Computed values

pristine copper (111) substrate, C atom (bonded to 2 C, and to 3 Cu of the surface; one of 2 alike) of intact adsorbed 3-hexyne, coverage 0.67 per nm² / RPBE ΔSCF on r²SCAN+rVV10 geometries (remark: its lab check passed, but had no case like this) / C 1s BE (vs. E_F, one-point calibration to experiment) 283.73 eV
Si–H bond cleavage in Si(OH)3-H by NH2O⁻ in aqueous solution, 3 further explicit waters, etchant at 1 mol/L, associative path / DLPNO-CCSD(T)/CBS//B3LYP-D4 plus ωB97M-V/SMD solvation (remark: this method missed its lab check; in ωB97M-V/SMD it lies below a neighboring minimum, so is no barrier from that side) / Gibbs energy ΔG of transition state 3 (hydrogen transfer step) with respect to infinitely separated reactants at 25 °C 19.8 kJ/mol
the product complex of the gas-phase protolysis Hf(CH3O)3I + HI → Hf(CH3O)2I2 + CH3OH, singlet / ωB97X-D3(BJ) / r_H–O (bond formed during the reaction) 0.97 Å / Mayer bond order of the new H–O bond made by the reaction 0.93
AlN(10-10) surface with each top-layer Al capped by one NH2 and each top-layer N by one H, band of the Al-N stretch of NH bonded to Al and Hf (one mode per cell) at the reacting site after the step N-H* + Hf(NMe2)4 → N-Hf(NMe2)3* + HNMe2, 0.9 nm² cell / rev-vdW-DF2 (remark: the product may have lower forms) / wave number (harmonic) 797 cm-1
ordered Sc0.125Al0.875N in #8, B at the Sc position, an ordered alloy / DD-RSH-CAM / (+/0) donor level above the valence band 1.56 eV / donor ionization energy (+/0) 4.45 eV
an adlayer of atomic I on Al/Ru-terminated RuAl(110), 1.01 nm² cell / rev-vdW-DF2 / work function at a coverage of 1.0 per nm² 4.86 eV / mean Bader charge per adsorbate at 1.0 per nm² -0.26 e / work function at a coverage of 2.0 per nm² 4.77 eV / mean Bader charge per adsorbate at 2.0 per nm² -0.24 e / work function at a coverage of 3.0 per nm² 4.68 eV / mean Bader charge per adsorbate at 3.0 per nm² -0.24 e
amorphous phase of InGaZnO4, reaction Ga-O + H2O → Ga-OH + H-O of one molecule with one Ga-O bond, at the bond with the lowest transition state found / PBE0-D3(BJ) on r²SCAN+rVV10 geometries (remark: barely checked against measurements; a learned potential made the glass; probably about 0.2 eV too low, to judge by coupled cluster on molecules; the search is unsure in glasses with a metal; the molecule may have easier ways to react; a higher saddle may lie on the way; includes the molecule's move from another atom, where it may react more easily) / activation energy relative to the molecule's lowest-energy state next to the bond 0.90 eV
β-Si3N4(0001) with 6.0 Si-H and 6.0 NH per nm², etch step (*N)2(*NH)SiH + HF(g) + HF(g) → (*N)2SiHF···*NH2 + HF(g) (HF adding across the Si-N back bond (to *NH), with a second HF as the proton's relay), 1.50 nm² cell / r²SCAN+rVV10 / slab HOMO energy vs. vacuum before the reaction step -5.15 eV / slab conduction band minimum (CBM) including surface states, relative to vacuum, before reaction -0.63 eV / μ_⊥(TS) − μ_⊥(initial surface) per cell, positive toward the vacuum -0.67 e Å
isolated Ru adatom on Au(111) under 3% biaxial compressive strain / transition-state theory on r²SCAN+rVV10 (remark: not checked against measurements; only a scale, as the barrier is under 3 kT) / rate constant k_hop(250 °C) per path, easiest direction 2.8e+11 s⁻¹ / rate constant k_hop(400 °C) per path, easiest direction 4.6e+11 s⁻¹
C2_ad on the CoAl(110) facet terminated by both Al and Co and already bearing I adatoms at an areal density of 3.3 nm⁻², 0.91 nm² cell / r²SCAN+rVV10//rev-vdW-DF2 (remark: the same calculation in rev-vdW-DF2 missed its lab check on clean surfaces; the program warned about an electronic state; the slab's lower magnetic state isn't used) / ΔΔE_ads vs. clean surface (positive = weaker binding) -0.20 eV
Rh substituting for one Ru atom 2.3 Å beneath the stepped Ru(10-15) surface / r²SCAN+rVV10 on rescaled rev-vdW-DF2 geometries (remark: the same calculation in rev-vdW-DF2 missed its lab check on pure metals) / substitutional energy of Rh at the Ru site (μ_Rh and μ_Ru from the pure solids) 0.13 eV / energy of the impurity at this site relative to the same kind of site 3.9 Å deep (negative means more stable here) 0.15 eV
baddeleyite-type hafnium(IV) oxide, Zr at the Hf position paired with Ta at the Hf position, charge -1, spin 1, about C1 symmetry, nucleus: Hf with 7 O at 2.04 to 2.26 Å, 3.4 Å from the atom with the most spin / r²SCAN on HSE06 geometries (remark: hardly checked against measurements for such a metal; the isotropic part lacks core polarization) / isotropic component of the ¹⁷⁷Hf hyperfine tensor 5.29 MHz / ¹⁷⁷Hf anisotropic hyperfine parameter b (A∥ = a + 2b) -0.12 MHz
clean (110) facet of NiAl, ordered monolayer of the phosphonic acid C4H11O3P (R-PO(OH)2 → RPO3* + H2, R = butyl), 4.33 molecules per nm², 1 per cell / rev-vdW-DF2 (remark: not checked against measurements) / reaction energy per molecule relative to the uncoated surface and gas-phase molecules (negative = favorable) -2.43 eV / areal reaction energy ΔE/A (uncoated surface and gas as reference, ΔE < 0 favorable) -10.5 eV/nm² / work function of the unfunctionalized surface 4.97 eV
amorphous oxide with a metal composition of In:Ga:Zn = 1:3:6, O atom (of a hydroxyl; neighbours Ga at 1.89 Å (which has 4 O), Zn at 2.10 Å (5 O), Zn at 2.21 Å (4 O); H at 0.977 Å; 0.98 Å from the defect) at interstitial H (charge +1; as a hydroxyl; nearest metals Zn at 2.3 Å, Ga at 2.5 Å, Ga at 2.6 Å, Zn at 2.7 Å and Ga at 3.1 Å) / r²SCAN with half a core hole (remark: such values missed their lab check; a learned potential made the glass) / E_onset(with defect) − E_onset(without defect) for the same atom's O K-edge absorption 2.33 eV / change in oxygen K-edge X-ray absorption centroid energy from that of the same atom without the defect 1.13 eV
second transition state in the aqueous cleavage of the Hf-O bond of Hf(OH)3-OHf(OH)3 (a cluster model of HfO2) by two HF, 3 further explicit waters, etchant at 1 mol/L, its parts already together, a path on which the metal first binds the new group; at this point: Hf-F forms / B3LYP-D4/C-PCM / d(Hf–O) for the bond to the leaving group 2.146 Å / magnitude of the imaginary vibrational frequency 117 cm-1 / r(Hf–F, forming) 2.842 Å / bond angle between the attacking and departing groups 76 degrees
bare monoclinic WO3(001), ordered monolayer of the phosphonic acid C7H9O3P (R-PO(OH)2 → RPO3H* + H*, R = benzyl, H* on a surface anion), 1.84 molecules per nm², 1 per cell / optB88-vdW on rev-vdW-DF2 geometries (remark: this kind of calculation missed its lab check; such changes were mostly too negative; protons moved, so the layer isn't quite the equation's product) / ΔWF upon coating (vacuum-level offset, band bending not included) -1.34 eV
bare Ge(100), with buckled dimers (p(2×2)), surface Ge atom (bonded to 3 Ge, and to F of the adsorbate; 0.7 Å below the adsorbate-free surface's top heavy atom) beside intact adsorbed WF6, coverage 0.78 per nm² / PBEsol ΔSCF on r²SCAN+rVV10 geometries (remark: its lab check passed, but had no case like this; partly dissociated, with a bond stretched by over 18%; a 3p hole stands in for the 3d one) / Ge 3d5/2 binding energy (referenced to the vacuum level of the adsorbate-free surface, calibrated to one measured line) 34.23 eV / Ge 3d5/2 BE shift from the substrate signal 0.40 eV
amorphous In-Ga-Zn oxide (In:Ga:Zn = 2:3:1), In atom (with a share of the trapped electrons; neighbours O at 2.12, 2.19, 2.24 and 2.45 Å; nearest metal Zn at 2.67 Å; 4.18 Å from the defect) at interstitial H (charge -1; as a hydroxyl; nearest metals Ga at 2.3 Å, In at 2.8 Å, In at 2.8 Å, In at 2.9 Å and Ga at 2.9 Å) / DFT (r2SCAN) (remark: a learned potential made the glass; metals trap two of the electrons, and in HSE06 such forms are almost never as stable as charge +1; includes a lasting rearrangement of the glass) / n_s(defect) − n_s(no defect) within the same atom's sphere 0.10
the reactant complex of the gas-phase abstraction Ru(CH2CHCHCH2)(PhEt) + NH2 → Ru(cyclo[C(CH2CH2)CHCHCHCHCH])(CH2CHCHCH2) + NH3, doublet; PhEt: ethylbenzene / PBE0-D3(BJ)//ωB97X-D3(BJ) (remark: not checked against measurements) / H_rel (298 K, separated reactants as zero) -16.8 kJ/mol
the reaction Hf(MeCp)2(CH3)* → Hf(MeCp)2* + CH3* on Hf/N-terminated HfN(100) / optB88-vdW//rev-vdW-DF2 (remark: this method puts whole depositions too far uphill) / reaction energy with each species adsorbed separately -0.12 eV
gas-phase dissociative electron attachment e⁻ + MoCl4(thf)2 → MoCl3(thf)2 + Cl⁻, thf: tetrahydrofuran / PBE0-D3(BJ)//ωB97X-D3(BJ) (remark: not checked against measurements) / thermochemical threshold at 0 K -0.54 eV
ordered Mg0.125Zn0.875Se in #216, Sr at the Mg position, an ordered alloy / DD-RSH-CAM (remark: a charge may not be stable) / (2+/0) transition level above the valence band 0.23 eV / (2+/0) transition level below the conduction band 2.97 eV
fluorinated bixbyite In2O3(111), with 10.1 F per nm², etch step *InF3 + *O + HF(g) + H2O(g) → *InF3-F + *O-H + H2O(g) (HF splitting its H-F bond over InF3 and O, with H2O as the proton's relay), at a site with one In that starts bonded to O at 2.09, O at 2.17, O at 2.29, F at 2.11, F at 2.16 and F at 2.24 Å, 1.78 nm² cell / r²SCAN+rVV10 (remark: the surface has many forms, and lower ones may exist; charges from the smooth valence density) / AIM atomic charge of the reacting In at the TS geometry 2.10 e / AIM atomic charge of the reacting F at the TS geometry -0.72 e
ordered ZnSe0.25S0.75 in #215, interstitial Cu, an ordered alloy / DFT (r2SCAN) / Bader charge of the Cu atom in charge state +1 0.46 e / Bader charge of the Cu atom in charge state -1 0.41 e